Calculated properties

Q: What does r²SCAN+rVV10 give for BaSrSnSe₄ (Ama2)?
A: The computed least direct gap slope with log volume is -0.90 eV and the hydrostatic bulk modulus is 27.9 GPa.

Q: What does r²SCAN give for Zn₃GeF₈ (Cm)?
A: The computed least direct gap slope with log volume is 0.24 eV and the hydrostatic bulk modulus is 24.7 GPa.

Q: What does r²SCAN+U give for KV₆O₁₁ (P2₁)?
A: The computed least direct gap slope with log volume is 0.84 eV, the log moment slope with log volume is 0.15 and the hydrostatic bulk modulus is 177 GPa.

Q: What does r²SCAN give for Y(SO4)(OH) (P21/c)?
A: The computed least direct gap slope with log volume is -3.56 eV and the hydrostatic bulk modulus is 67.6 GPa.

Q: What does r²SCAN give for BaBr₂F₈ (I4̄)?
A: The computed least direct gap slope with log volume is 1.00 eV and the hydrostatic bulk modulus is 20.2 GPa.

Task: estimate the r²SCAN result for LiZrNiGa (F4̄3m).
Answer: computed least direct gap slope with log volume -1.23 eV and hydrostatic bulk modulus 124 GPa

Q: What does r²SCAN+rVV10 give for ordered In₀.₅Al₀.₅Sb (P4̄m2)?
A: The computed least direct gap slope with log volume is -7.05 eV and the hydrostatic bulk modulus is 51.6 GPa.

Q: What does r²SCAN+U give for BaDyFe₄O₇ (P1) (remark: 4f levels left out; 4f moments left out)?
A: The computed least direct gap slope with log volume is 0.43 eV, the log moment slope with log volume is 0.10 and the hydrostatic bulk modulus is 108 GPa.

Task: estimate the r²SCAN result for IrPSe (Pbca).
Answer: computed least direct gap slope with log volume -2.23 eV and hydrostatic bulk modulus 171 GPa

Task: estimate the r²SCAN+U result for La₂AlCrO₆ (C2/m).
Answer: computed least direct gap slope with log volume -2.84 eV, log moment slope with log volume 0.17 and hydrostatic bulk modulus 196 GPa

Q: What does r²SCAN+rVV10 give for SrBr₂ (P4/n)?
A: The computed least direct gap slope with log volume is -1.28 eV and the hydrostatic bulk modulus is 27.1 GPa.

Task: estimate the r²SCAN result for Bi₂MgZrO₆ (R3).
Answer: computed least direct gap slope with log volume 1.87 eV and hydrostatic bulk modulus 81.2 GPa